PBEsol ΔSCF on r2SCAN+rVV10 geometries run on Ru(0001), with a quarter layer of O in hcp hollows (2×2), F atom (in C4F5; bonded to C; F-C 1.39 Å; one of 3 alike) of reacted hexafluorobutadiene (split into F (on Ru) and C4F5 (on O and Ru)), coverage 0.99 per nm² (remark: not checked against measurements; other products may be lower) finished: core-level F 1s binding-energy shift (relative to F bonded to C in gaseous C4F6, a weighted mean over 6 such atoms, after adding the adsorbate-free surface's work function) = -3.45 eV
r2SCAN+rVV10 run on (-111) facet of monoclinic HfO2 hydroxylated to 2.3 terminal and 2.3 bridging OH sites per nm², loss peak (mostly the O-H stretch of hydrogen-bonded OH bonded to two Hf) in the infrared difference spectrum (after less before, reacting groups only, field normal to the surface, 20 cm-1 line width) of the step O-H* + RuCp2 → O-Ru(C5H5)* + CpH, lateral cell size 1.3 nm² (remark: such values missed their lab check in r2SCAN+rVV10; the product may have lower forms) finished: harmonic wavenumber = 3128 cm^-1
PBEsol with a finer k-mesh on r2SCAN+rVV10 geometries run on a shorted capacitor of wurtzite AlN (0001) between Ru(0001) electrodes, 8 cation planes thick, hcp Ru strained to fit the film, abrupt single-domain model, with 1 N added for each outermost cation at its top interface, polarized toward the top interface (remark: the same calculation in HSE06 missed its lab check) finished: conduction-band offset from the electrode Fermi level (P away from the interface) = 2.63 eV, electron Schottky barrier height with polarization pointing toward the interface = 2.70 eV, hole barrier height for polarization directed away from the interface = 1.60 eV, hole barrier height for polarization directed toward the interface = 1.52 eV
r2SCAN+rVV10 with PBEsol's Born charges and ε∞ run on RP-structured Ca4Hf3O10, film orientation: (001), biaxial strain: +2%, SG: P21/c, axes: ideal RP cell, a ≤ b, T: 0 K, single domain, constant strain (remark: not checked against measurements; the Ruddlesden-Popper cell can't hold tilts that may lower it) finished: lowest principal static dielectric constant = 18.9, intermediate principal value of the static permittivity tensor = 27.8, largest eigenvalue of the static dielectric tensor = 27.9